First-principles data

| Formula | Symmetry | Case | Method | Remark | Result |
|---|---|---|---|---|---|
| gaseous Ru(PhEt)(dmbd) | - | name: (2,3-dimethylbutadiene)(ethylbenzene)ruthenium | G0W0@ωB97X-D3(BJ)//ωB97X-D3(BJ) | not checked against measurements | binding energy of occupied level 19 (counted from the highest, with levels of like energy grouped) 15.5 eV; binding energy of occupied level 20 (counted from the highest, with levels of like energy grouped) 15.9 eV; binding energy of occupied level 21 (counted from the highest, with levels of like energy grouped) 17.4 eV; binding energy of occupied level 22 (counted from the highest, with levels of like energy grouped) 19.2 eV; binding energy of occupied level 23 (counted from the highest, with levels of like energy grouped) 19.9 eV; binding energy of occupied level 24 (counted from the highest, with levels of like energy grouped) 20.9 eV |
| exchange reaction TaCl5(g) + GeH4(g) → TaHCl4(g) + GeH3Cl(g) | - | - | ωB97M-V//ωB97X-D3(BJ) | - | Eckart tunneling factor at the highest transition state (100 °C) 1; Eckart tunneling factor at the highest transition state (200 °C) 1; Eckart tunneling factor at the highest transition state (300 °C) 1; Eckart tunneling factor at the highest transition state (400 °C) 1 |
| aminated m-HfO2(001) with 3.8 bridging NH2/nm² and 3.8 bridging OH/nm² | - | F atom (bonded to 2 Hf of the surface) of reacted NF3 (split into F2N (on N) and F (on Hf)), surface coverage 0.95 nm⁻² | r²SCAN ΔSCF on r²SCAN+rVV10 geometries | not checked against measurements; the surface is metastable, as it has a lower form; other products may be lower | core-level F 1s binding-energy shift (relative to F bonded to N in gaseous NF3) -5.53 eV; initial-state part of the F 1s shift (relative to F bonded to N in gaseous NF3) -3.66 eV; final-state (screening) part of the F 1s shift (relative to F bonded to N in gaseous NF3) -1.87 eV |
| second transition state in the aqueous oxidation of the Ge-Si bond of Ge(OH)-Si at a corner of a ten-atom cage cut from silicon and capped with H, as on a (111) face, with Si elsewhere (a cluster model of SiGe) by H2O2 | - | 3 further explicit waters, etchant at 1 mol/L, multistep oxidation; at this point: Ge-Si breaks | ωB97M-V/SMD//B3LYP-D4 | - | Ge-Si Wiberg bond order (bond to the leaving group) 0.29; intrinsic atomic orbital charge on the central Ge 0.03 e; intrinsic atomic orbital charge on the leaving Si 0.72 e |
| SiH3Cl* → SiH3* + Cl* on the Si-terminated tetragonal MoSi2(112) surface with 2.4 (CH3)3CN/nm² preadsorbed | - | surface cell area 1.65 nm² | harmonic transition-state theory on RPBE//rev-vdW-DF2 | the barrier may be too low, as DFT didn't follow the whole path; the reactant is unbound in this method, so this means little | log10 of the forward rate constant in s⁻¹ (200 °C) -4.2; log10 of the forward rate constant in s⁻¹ (300 °C) -1.2; log10 of the forward rate constant in s⁻¹ (400 °C) 0.9 |
| sinoite (disilicon dinitride oxide) | - | nearest-neighbor Al_Si–Vac_N pair, ground-state configuration in each charge state | r²SCAN | not checked against measurements | relaxation volume (charge -1, Fermi level at the valence band top) 5.9 Å³; relaxation volume (charge -1, Fermi level at the conduction band bottom) -4.8 Å³ |
| ZnO, layered hexagonal, buckling suppressed by constraint, Ca dopant on 8.33% of cation sites | - | epitaxially strained to the (0001) plane of the wurtzite phase at 0% biaxial strain, single Zn44Ca4O48 SQS | r²SCAN+rVV10 | not checked against measurements | energy relative to the wurtzite film 219.1 meV per formula unit |
| fluorinated monoclinic ZrO2 (001) slab, 7.5 bridging F per nm², 3.7 O per nm² replaced by 2 F each | - | 1.07 nm² surface cell | r²SCAN+rVV10 | - | highest occupied level of the slab's upper half (relative to vacuum) -9.68 eV; lowest unoccupied level of the slab's upper half (relative to vacuum) -5.10 eV |
| Si–N bond cleavage in Si(CH3)(OH)2-NHSiH3 (SiCN cluster model) by OH⁻ and N(CH3)4⁺ in aqueous solution | - | associative mechanism, 3 additional explicit waters, preformed etchant complex at 1 mol/L | B3LYP-D4/C-PCM | this method missed its lab check; ωB97M-V's Si-N barriers are far below those from measured etch rates | Gibbs energy rise at 25 °C (between the two points that set ωB97M-V's barrier) 89.9 kJ/mol |
| Y-doped rocksalt ZnO with Y on 12.5% of cation sites and charge-compensating cation vacancies on 6.25% | - | zero stress, one Zn39Y6O48 special quasirandom structure (SQS) | GGA-PBEsol | the same calculation in r2SCAN+rVV10 missed its lab check | energy relative to the wurtzite phase 94.8 meV per formula unit |
| reaction MoCp(CO)(NO)* → MoCp(CO)* + NO* on Mo(111) | - | - | harmonic transition-state theory on optB88-vdW//rev-vdW-DF2 | the same calculation in rev-vdW-DF2 missed its lab check on barriers; an adsorbate's ring lies on the surface, and has nearly left its metal; the saddle has no imaginary mode on a rigid slab | log10 of the backward rate constant in s⁻¹ (300 °C, per site at unit coverages) 9.5 |
| W(CO)6 on the bare GaN(10-10) surface | - | coverage 1.01 per nm², reacted: split into WC6O5 (on Ga and N) and O (on Ga), 1 C-O bond opened | RPBE-D3//r²SCAN+rVV10 | not checked against measurements; other products may be lower | reactive adsorption energy from the gas (negative if exothermic) -3.19 eV |
| amorphous In-Zn oxide (In:Zn = 1:3) | - | O atom (bonded to 3 In; 2.67 Å from the defect) at an O vacancy with one H 2.4 Å away (charge -1; as H on metal; the missing O was bonded to 1 In and 3 Zn; the metals nearest to the vacant site are In at 1.7 Å, Zn at 1.8 Å, Zn at 2.0 Å, Zn at 2.3 Å and In at 3.3 Å) | HSE06 on r²SCAN geometries | such values missed their lab check; a learned potential made the glass; it may ionize in a larger cell; metals trap two of the electrons, and in HSE06 such forms are almost never as stable as charge +1 | quadrupole coupling C_Q of ¹⁷O 5.16 MHz |
| Pca2₁ HfO2 with 6.25% La on cation sites, compensated by vacancies on 1.56% of O sites | - | lattice-matched to the polar phase's (111) plane under +2% biaxial strain, own minimum-energy orientation, cation disorder from a single Hf30La2O63 SQS | HSE06 on r²SCAN+rVV10 geometries | not checked against measurements | highest filled level relative to the polar Pca21 film's (aligned at the anions) 0.00 eV; lowest empty level relative to the polar Pca21 film's (aligned at the anions) 0.00 eV |
| AlH(CH3)2* dissociation to Al(CH3)2* and H* on the Al/Sc-terminated Al3Sc(111) surface at a preadsorbed Br coverage of 8.6 nm⁻² | - | surface cell area 1.16 nm² | rev-vdW-DF2 | this method missed its lab check on clean surfaces' barriers; the saddle has no imaginary mode on a rigid slab; any barrier to entering the layer is left out | energy of the transition state relative to the gas-phase reactant -0.81 eV |
| 2H-WS2 | P63/mmc | Nb on W's site next to a vacancy of S, 2H polytype, at the measured lattice, charge -1 | r²SCAN | - | Bader charge of W (mean over 2 atoms 2.5 Å from the defect's centre) 1.08 e; Bader charge of S (mean over 2 atoms 2.5 Å from the defect's centre) -0.76 e; Bader charge of S (one atom 2.6 Å from the defect's centre) -0.75 e; Bader charge of S (mean over 2 atoms 3.3 Å from the defect's centre) -0.72 e; Bader charge of W (mean over 2 atoms 3.4 Å from the defect's centre) 1.32 e; Bader charge of S (mean over 2 atoms 3.4 Å from the defect's centre) -0.72 e |